First-principles data

VF3Cl (Pm-3m) was studied in LAK (remark: doubtful: the run may have ended in a false, metastable or unconverged electronic or spin state), where its density of states within about 0.2 eV of the Fermi level equals 1.687 states/eV per atom and its spin polarisation near the Fermi level equals 12.97 %.
SSeSn (Ima2, no. 46) (Ima2-ordered, unlike-pair fraction 71%) was studied in r2SCAN+D3(BJ), where its volume equals 31.2 Å³ per atom.
HfMnGaC (P-6m2) was studied in WC, where its net moment equals 0.30 μB per atom.
Al$_2$B$_5$GaN$_8$ (P3m1, no. 156) was studied in HSE06+D3(BJ), where its energy of formation equals -0.36 eV per atom.
Within HSE, Cr4Mg2CAs (P-3m1) is found to have a net moment of 1.90 μB per atom.
Within GGA-PBEsol, L12 Cu$_3$Pd (Pm-3m, no. 221) (ε_[111] = -1%, uniaxial) is found to have a density of states within about 0.2 eV of the Fermi level of 0.373 states/eV per atom, a mean Fermi velocity of 6.935 10⁵ m/s, an energy relative to the unstrained cell of 0.890 meV/atom and a uniaxial stress, positive in tension of -2.252 GPa.
Co6CdCu2Si3 (Cmmm) was studied in r²SCAN (remark: doubtful: a missing or small moment may come from starting with too little spin, or none), where its density of states within about 0.4 eV of the Fermi level equals 0.643 states/eV per atom.
triclinic H2AlCl5 (P1) was studied in GAM, where its calculated band gap equals 5.37 eV.
Within HSE, Co$_2$Lu$_2$O$_3$Se$_2$ (I4/mmm, no. 139) (remark: not the ground state) is found to have a largest spin moment on one atom of 2.499 μB.
Within r2SCAN+SOC, FeMnPtTi (Pmmm, no. 47) (remark: doubtful) is found to have a net moment of 1.21 μB per atom.
Within GGA-PBEsol, Ta2NbMo5 (I4/mmm) is found to have a volume of 16.1 Å³ per atom.
B$_2$CrGaO$_6$ (R-3, no. 148) (ε_[0001] = +2.25%, uniaxial) was studied in rSCAN, where its calculated band gap equals 3.13 eV.